We ran r2SCAN+rVV10 on ZnBaSb2 (space group I4/mmm) and found that its total solar absorptance of a smooth, flat surface is 54 %, its Q_LSP (−ε′/ε″) at 555 nm is 0.00, its spectral reflectance at 555 nm is 27 %, its visible light transmittance of a film 10 nm thick is 51 % and its reflectance contrast between polarisations at 555 nm is 12 points.
We ran r2SCAN on Ni3Mo5P4 (space group Pm) (remark: the magnetic order is undecided) and found that its total magnetic moment per atom is 0.00 μB/atom.
When Ga12NiLu4 (space group Im-3m) is calculated with r2SCAN, the E_f is -0.54 eV/atom.
When LuO(OH) (space group P21/m) is calculated with r2SCAN, the electronic dielectric constant is 3.58, the lowest optical phonon frequency ω_opt(Γ) is 123 cm-1 and the frequency of the highest optical mode at the Γ point (LO–TO splitting included) is 3814 cm-1.
When MgBi2Tl2Te5 (space group P3m1) (gap: own, wavelength: 589, thickness: 500) is calculated with r2SCAN, the computed blueshift of the optical absorption onset from the electronic band gap is 0.32 eV, the computed Kane energy parameter of the lowest vertical band-to-band transition is 0.74 eV, the polarization anisotropy of the absorption onset is 0.14 eV, the α(589 nm) is 32.78 per μm and the theoretical maximum solar cell efficiency for a film 500 nm thick is 24.0 %.
When SnPb2F6 (space group P2/c) is calculated with r2SCAN+rVV10, the mean atomic volume is 16.4 Å³/atom.
We ran PBEsol, from the optical spectrum on Cu2SrGeSb (space group P4/nmm) (wavelength: 532, thickness: 10) and found that its free-carrier plasma energy is 4.46 eV.
When VCu2NaS4 (space group P-42m) is calculated with r2SCAN, the E_f is -0.86 eV/atom.